monoclinic WTi3Si4 in Pm was studied in DFT-PBE, where its density of electronic states g(E) within roughly 0.2 eV on either side of the Fermi level equals 0.579 states/eV per atom.